Calculated properties

transition-state theory on PBEsol predicts that an isolated Zn adatom at the B-type step (triangular microfacet) on Rh(111) (remark: the same calculation in r2SCAN+rVV10 missed its lab check on barriers) has a hopping rate per path for step descent at 25 °C of 180000 s⁻¹, a hopping rate per path for step descent at 100 °C of 4.8e+06 s⁻¹, a hopping rate per path for step descent at 250 °C of 2.1e+08 s⁻¹ and a hopping rate per path for step descent at 400 °C of 1.7e+09 s⁻¹.

transition-state theory on PBEsol with r2SCAN+rVV10's prefactor gives an isolated Ni adatom at the B-type step (triangular microfacet) on Mg(0001) (remark: the same calculation in r2SCAN+rVV10 missed its lab check on barriers; the adatom is metastable, as it's lower once it enters or rearranges the surface) a hopping rate per path for step descent at 25 °C of 240 s⁻¹, a hopping rate per path for step descent at 100 °C of 27000 s⁻¹, a hopping rate per path for step descent at 250 °C of 5.7e+06 s⁻¹ and a hopping rate per path for step descent at 400 °C of 1.1e+08 s⁻¹.

transition-state theory on RPBE with r2SCAN+rVV10's prefactor predicts that a lone Sn adatom at a square-microfaceted A step on Re(0001) (remark: the same calculation in r2SCAN+rVV10 missed its lab check on barriers; only a scale, as the barrier is under 3 kT) has a hopping rate per path for step descent at 400 °C of 1.1e+11 s⁻¹.

transition-state theory on r2SCAN+rVV10 gives a single Ir adatom at a B-type step on Ir(111) with 50% Sb in the edge row, at every other site (remark: this method missed its lab check on barriers; the search for paths was incomplete; the adatom is metastable, as it's lower once it enters or rearranges the surface; a saddle lies slightly off the traced path; the added element's arrangement is assumed) a hopping rate per path for step descent at 25 °C of 8.9e-07 s⁻¹.

transition-state theory on r2SCAN+rVV10 predicts that a Fe monomer at a close-packed step on Mo(110) (remark: this method missed its lab check on barriers; the slab's magnetism may be an artefact) has a hopping rate per path for step descent at 25 °C of 5.1e-05 s⁻¹, a hopping rate per path for step descent at 100 °C of 0.12 s⁻¹, a hopping rate per path for step descent at 250 °C of 850 s⁻¹ and a hopping rate per path for step descent at 400 °C of 110000 s⁻¹.

transition-state theory on RPBE with r2SCAN+rVV10's prefactor predicts that a single Ni adatom at a close-packed step of W(110) (remark: the same calculation in r2SCAN+rVV10 missed its lab check on barriers) has a hopping rate per path for step descent at 25 °C of 2.1 s⁻¹, a hopping rate per path for step descent at 100 °C of 520 s⁻¹, a hopping rate per path for step descent at 250 °C of 270000 s⁻¹ and a hopping rate per path for step descent at 400 °C of 8.8e+06 s⁻¹.

transition-state theory on r2SCAN+rVV10 with PBEsol's prefactor gives an isolated Nb adatom at the B-type step (triangular microfacet) on Ru(0001) (remark: this method missed its lab check on barriers; the slab's magnetism may be an artefact) a hopping rate per path for step descent at 25 °C of 3.3e-05 s⁻¹, a hopping rate per path for step descent at 100 °C of 0.080 s⁻¹, a hopping rate per path for step descent at 250 °C of 580 s⁻¹ and a hopping rate per path for step descent at 400 °C of 79000 s⁻¹.

transition-state theory on RPBE with PBEsol's prefactor predicts that an isolated Fe adatom at the B-type step (triangular microfacet) on Pd(111) (remark: the same calculation in r2SCAN+rVV10 missed its lab check on barriers; the adatom is metastable, as it's lower once it enters or rearranges the surface; the slab's magnetism may be an artefact) has a hopping rate per path for step descent at 25 °C of 3.6 s⁻¹, a hopping rate per path for step descent at 100 °C of 910 s⁻¹, a hopping rate per path for step descent at 250 °C of 490000 s⁻¹ and a hopping rate per path for step descent at 400 °C of 1.6e+07 s⁻¹.

transition-state theory on PBEsol with r2SCAN+rVV10's prefactor predicts that a lone Zr adatom at a square-microfaceted A step on Os(0001) (remark: the same calculation in r2SCAN+rVV10 missed its lab check on barriers) has a hopping rate per path for step descent at 25 °C of 0.82 s⁻¹, a hopping rate per path for step descent at 100 °C of 270 s⁻¹, a hopping rate per path for step descent at 250 °C of 200000 s⁻¹ and a hopping rate per path for step descent at 400 °C of 7.9e+06 s⁻¹.

transition-state theory on PBEsol with r2SCAN+rVV10's prefactor gives a lone Sn adatom at a square-microfaceted A step on Ag(111) (remark: the same calculation in r2SCAN+rVV10 missed its lab check on barriers) a hopping rate per path for step descent at 25 °C of 1700 s⁻¹, a hopping rate per path for step descent at 100 °C of 100000 s⁻¹, a hopping rate per path for step descent at 250 °C of 1.1e+07 s⁻¹ and a hopping rate per path for step descent at 400 °C of 1.5e+08 s⁻¹.